DFT results

NbTiN2 (C2/m) (+0.8% axial strain in the [100] direction) was studied in PET-OMAD-S (machine-learned potential), where its ΔE vs. the undeformed cell equals 0.586 meV atom⁻¹ and its applied uniaxial stress (σ > 0 for tension) equals 2.436 GPa.

cubic Y2O3 (Ia-3) (-3% biaxial strain in the (001) plane) was studied in DFT (PBEsol), where its ΔE vs. the undeformed cell equals 19.24 meV atom⁻¹ and its mean in-plane normal stress in the tension-positive convention equals -7.075 GPa.

Within SevenNet-0 (machine-learned potential), VCrO4 (I41md) (+1.5% shear, axes [100] and [001]) is found to have a ΔE vs. the undeformed cell of 0.154 meV atom⁻¹ and a shearing stress (τ) of 1.394 GPa.

Within PET-MAD-S 1.6 (machine-learned potential), InTlN2 (P3m1) ((10-10) plane strained biaxially by +2%, remaining dimensions unchanged) is found to have a ΔE vs. the undeformed cell of 10.46 meV atom⁻¹ and a mean in-plane normal stress in the tension-positive convention of 4.834 GPa.

Within PET-OMat-S (machine-learned potential), Au2MnLa (P4/mmm) ((001)-plane biaxial strain: +2%) is found to have a ΔE vs. the undeformed cell of 3.779 meV atom⁻¹ and a mean in-plane normal stress in the tension-positive convention of 1.404 GPa.

Within DFT (PBEsol), YCl3 (P63/m) (-2.4% axial strain in the [0001] direction) is found to have a ΔE vs. the undeformed cell of 1.358 meV atom⁻¹ and an applied uniaxial stress (σ > 0 for tension) of -0.836 GPa.

Bi2K (Fd-3m) ((001)-plane biaxial strain: +1.2%) was studied in PET-MAD-S 1.6 (machine-learned potential), where its ΔE vs. the undeformed cell equals 1.409 meV atom⁻¹ and its mean in-plane normal stress in the tension-positive convention equals 0.517 GPa.

Within MACE-MPA-0 (machine-learned potential), Sn2ZnMgO6 (R3) ((0001)-plane biaxial strain: +2.4%) is found to have a ΔE vs. the undeformed cell of 13.46 meV atom⁻¹ and a mean in-plane normal stress in the tension-positive convention of 7.451 GPa.

ZnTe ((001)-plane biaxial strain: +1.2%) was studied in PET-OMAD-S (machine-learned potential), where its ΔE vs. the undeformed cell equals 1.527 meV atom⁻¹ and its mean in-plane normal stress in the tension-positive convention equals 0.725 GPa.

In5AuNi2Pd2 (Pm) ((001)-plane biaxial strain: +1%) was studied in PET-MAD-S 1.6 (machine-learned potential), where its ΔE vs. the undeformed cell equals 1.583 meV atom⁻¹ and its mean in-plane normal stress in the tension-positive convention equals 1.350 GPa.

Within MACE-MPA-0 (machine-learned potential), Co2Mo (Fd-3m) (+1.5% axial strain in the [001] direction) is found to have a ΔE vs. the undeformed cell of 1.871 meV atom⁻¹ and an applied uniaxial stress (σ > 0 for tension) of 3.319 GPa.

Within PET-MAD-S 1.6 (machine-learned potential), GeSi2O6 (C2) (+2% biaxial strain in the (001) plane) is found to have a ΔE vs. the undeformed cell of 2.619 meV atom⁻¹ and a mean in-plane normal stress in the tension-positive convention of 1.593 GPa.

Within DFT (r2SCAN), Ga4TeSeS2 (Fmm2) (-1.5% uniaxial strain along [001]) is found to have a ΔE vs. the undeformed cell of 0.592 meV atom⁻¹ and an applied uniaxial stress (σ > 0 for tension) of -0.378 GPa.

Within PET-OMat-S (machine-learned potential), W2Mo2GeSi7 (P4mm) (-1.2% biaxial strain in the (001) plane) is found to have a ΔE vs. the undeformed cell of 5.666 meV atom⁻¹ and a mean in-plane normal stress in the tension-positive convention of -5.557 GPa.

Si3C (R3m) (-4.5% axial strain in the [1-100] direction) was studied in MACE-MPA-0 (machine-learned potential), where its ΔE vs. the undeformed cell equals 6.321 meV atom⁻¹ and its applied uniaxial stress (σ > 0 for tension) equals -2.710 GPa.

Mg8S7Se (P3m1) (-1% axial strain in the [1-100] direction) was studied in SevenNet-l3i5 (machine-learned potential), where its ΔE vs. the undeformed cell equals 0.397 meV atom⁻¹ and its applied uniaxial stress (σ > 0 for tension) equals -0.537 GPa.

Within SevenNet-0 (machine-learned potential), Al2GaInO6 (R3) ((0001) plane strained biaxially by +1.5%, remaining dimensions unchanged) is found to have a ΔE vs. the undeformed cell of 6.786 meV atom⁻¹ and a mean in-plane normal stress in the tension-positive convention of 6.906 GPa.

Ni3Pd3Rb4S8 (C2) ((001)-plane biaxial strain: +2%) was studied in SevenNet-0 (machine-learned potential), where its ΔE vs. the undeformed cell equals 1.787 meV atom⁻¹ and its mean in-plane normal stress in the tension-positive convention equals 0.588 GPa.

collapsed tetragonal CaFe2As2 (I4/mmm) (-2.4% biaxial strain in the (110) plane, other dimensions held) was studied in PET-OMat-S (machine-learned potential), where its ΔE vs. the undeformed cell equals 12.61 meV atom⁻¹ and its mean in-plane normal stress in the tension-positive convention equals -5.479 GPa.

Within WC, AlInN2 (R-3m) ((0001)-plane biaxial strain: +1%) is found to have a ΔE vs. the undeformed cell of 3.006 meV atom⁻¹ and a mean in-plane normal stress in the tension-positive convention of 4.824 GPa.

Ta2ScLaO8 (Cm) (+1.5% axial strain in the [001] direction) was studied in DFT (PBEsol), where its ΔE vs. the undeformed cell equals 1.003 meV atom⁻¹ and its applied uniaxial stress (σ > 0 for tension) equals 1.817 GPa.

Within PET-OMat-S (machine-learned potential), Nb3TaAs2P2 (Cm) ((001) plane strained biaxially by +2%, remaining dimensions unchanged) is found to have a ΔE vs. the undeformed cell of 16.05 meV atom⁻¹ and a mean in-plane normal stress in the tension-positive convention of 7.177 GPa.

Within MACE-MPA-0 (machine-learned potential), an atomically thin sheet of WSeTe (in-plane strain: +2.4%, biaxial) is found to have a ΔE vs. the undeformed cell of 17.05 meV atom⁻¹ and an average in-plane stress (tensile positive) of 3.227 N/m.

BaTeSe (Fmmm) ((010)-plane biaxial strain: +1%) was studied in PET-OMat-S (machine-learned potential), where its ΔE vs. the undeformed cell equals 1.703 meV atom⁻¹ and its mean in-plane normal stress in the tension-positive convention equals 0.741 GPa.

MoGeSi (I4mm) ((110)-plane biaxial strain: +1.2%) was studied in MACE-MPA-0 (machine-learned potential), where its ΔE vs. the undeformed cell equals 5.750 meV atom⁻¹ and its mean in-plane normal stress in the tension-positive convention equals 5.129 GPa.

Within MACE-MPA-0 (machine-learned potential), ZrTi3Mo4Si8 (C2) (-2.25% uniaxial strain along [100], other dimensions held) (remark: doubtful: it relaxed to a cell whose proportions differ from the given one's by over 8%) is found to have a ΔE vs. the undeformed cell of 3.699 meV atom⁻¹ and an applied uniaxial stress (σ > 0 for tension) of -3.349 GPa.

Zn4Cd3MgO8 (Pm) (+2.25% axial strain in the [001] direction) was studied in DFT (PBEsol), where its ΔE vs. the undeformed cell equals 2.447 meV atom⁻¹ and its applied uniaxial stress (σ > 0 for tension) equals 2.792 GPa.

Within MACE-MPA-0 (machine-learned potential), Si4GeCSn2 (Cm) ((001)-plane biaxial strain: +0.75%) is found to have a ΔE vs. the undeformed cell of 0.904 meV atom⁻¹ and a mean in-plane normal stress in the tension-positive convention of 0.901 GPa.

AlSc2N3 (Immm) ((001) plane strained biaxially by +1%, remaining dimensions unchanged) was studied in PET-OMat-S (machine-learned potential), where its ΔE vs. the undeformed cell equals 3.393 meV atom⁻¹ and its mean in-plane normal stress in the tension-positive convention equals 5.016 GPa.

Within DFT (PBE), NbP (I41md) (-1.5% axial strain in the [001] direction) is found to have a ΔE vs. the undeformed cell of 1.995 meV atom⁻¹ and an applied uniaxial stress (σ > 0 for tension) of -2.442 GPa.

Within DFT (LDA), Cd5S2Se2Te (I-4m2) ((100) plane strained biaxially by +1.5%, remaining dimensions unchanged) is found to have a ΔE vs. the undeformed cell of 4.985 meV atom⁻¹ and a mean in-plane normal stress in the tension-positive convention of 1.894 GPa.

In2GaAlO6 (P-6m2) (+0.8% uniaxial strain along [0001]) was studied in SevenNet-l3i5 (machine-learned potential), where its ΔE vs. the undeformed cell equals 0.454 meV atom⁻¹ and its applied uniaxial stress (σ > 0 for tension) equals 1.574 GPa.